DFT results

According to r²SCAN, Dy3WO6(BO3) in P63 has a volume of 11.8 Å^3/atom. At the r2SCAN+rVV10 level, GaSi<sub>2</sub>HS in R3m shows a volume of 19.4 Å^3/atom. According to r2SCAN+rVV10, intermetallic LaYBi in P4/nmm has a volume of 32.4 Å^3/atom. According to r²SCAN, Na<sub>4</sub>CdTeO<sub>6</sub> in C2 has a volume of 12.3 Å^3/atom. According to r²SCAN, BaCuSn3 in I4mm has a volume of 26.9 Å^3/atom. At the r²SCAN level, intermetallic Ta<sub>4</sub>Nb<sub>4</sub>Mo in I4/mmm shows a volume of 17.7 Å^3/atom. At the r²SCAN level, Mg2RhAu in P4/mmm shows a volume of 15.8 Å^3/atom. At the r2SCAN+rVV10 level, HfF<sub>4</sub>·3H<sub>2</sub>O in P2<sub>1</sub>/c shows a volume of 9.0 Å^3/atom.